[DFT-r2SCAN] HfZrSn2As2 (I-4m2): D(E) averaged from about 0.4 eV below to about 0.4 eV above EF = 0.411 states/eV per atom, configurational energy (P4mm ordering taken as zero) = -1.271 meV per atom
[DFT-PBEsol] Ag2FeSiS4 (Pc), spiral magnetic structure, 90° turn angle: avg. NN distance rNN = 2.244 Å
[DFT-r2SCAN] Ti6CuTe2 (P-62m): mass density = 6.351 g/cm³, avg. NN distance rNN = 2.659 Å, unit-cell parameter a = 7.110 Å, c-axis length = 3.619 Å, Ti-site bond distance averaged over the first neighbor shell = 2.940 Å
[DFT-r2SCAN] Ba3CaLa2N4 (Pm), under an applied pressure of 4.5 GPa: unit-cell parameter a = 6.428 Å, lattice parameter b = 3.704 Å, c-axis length = 9.997 Å, mass density = 5.607 g/cm³, avg. NN distance rNN = 2.554 Å, shortest La–X distance (X in the first shell) = 2.583 Å
[PBEsol+SOC] Fe6Al2O (Fm-3m), spins parallel: D(E) averaged from about 0.2 eV below to about 0.2 eV above EF = 1.202 states/eV per atom, largest atomic spin magnetic moment = 1.335 μB, maximum absolute m_orb over all atomic sites = 0.064 μB
[DFT-HSE06] Cs4Au2AsP (Amm2), uniaxial ε_[100] = -2.4%, ε⊥ = 0: avg. NN distance rNN = 3.052 Å, shortest As–X distance (X in the first shell) = 2.508 Å, longest As–neighbour distance in the first coordination sphere = 2.508 Å
[TASK] CsErO2 (R-3m), using the CsScO2 cell parameters: magnetization M = 0.75 μ_B/atom
[DFT-PBEsol] Ga5Al3N6As2 (Cm): average volume per atom = 13.4 Å³ per atom
[PET-MAD-S 1.6 (machine-learned potential)] La2HfRh4Sn3 (P-4m2): Hill shear modulus = 22.99 GPa, aggregate Young's modulus Y (VRH) = 64.33 GPa, single-crystal elastic constant C11 = 129.1 GPa, single-crystal elastic constant C12 = 85.81 GPa, single-crystal elastic constant C13 = 95.52 GPa, single-crystal elastic constant C33 = 148.5 GPa
[PBE0] GdBi2O4Cl (P4/mmm), -3% biaxial strain in the (001) plane (remark: without LO-TO splitting): highest-frequency Γ mode without LO–TO splitting = 581 1/cm
[DFT-PBEsol] W2N (P-31m), using the Cr2N cell parameters: D(E) averaged from about 0.2 eV below to about 0.2 eV above EF = 0.391 states/eV per atom, Hill shear modulus = 292.4 GPa, aggregate Young's modulus Y (VRH) = 799.4 GPa, single-crystal elastic constant C11 = 1348 GPa, single-crystal elastic constant C12 = 701.1 GPa, single-crystal elastic constant C13 = 925.2 GPa; vs experiment: W2N (fcc, Fm-3m): Young's modulus = 295 GPa (film, 298 K, nanoindentation)
[HISS] C4H7I2NS2 (Cc), under an applied pressure of 10 GPa (remark: doubtful): effective mass of electrons = 2.31 mₑ
[rVV10] NbWMoSe6 (Cm): D(E) averaged from about 0.2 eV below to about 0.2 eV above EF = 0.446 states/eV per atom
[PET-OMat-S (machine-learned potential)] RuNiAl2 (P4/mmm), (100) plane strained biaxially by +1%: average volume per atom = 13.0 Å³ per atom
[DFT-r2SCAN] Sc5RhAg4 (P4/mmm): mass density = 6.547 g/cm³, avg. NN distance rNN = 2.908 Å, unit-cell parameter a = 3.355 Å, c-axis length = 17.11 Å, ⟨d⟩ from the Ag site to its 8 NNs = 2.950 Å
[r²SCAN+D3(BJ)-ATM] TaS2 (Fmm2): D(E) averaged from about 0.2 eV below to about 0.2 eV above EF = 0.752 states/eV per atom, Fermi velocity averaged over the Fermi surface = 2.675 10⁵ m/s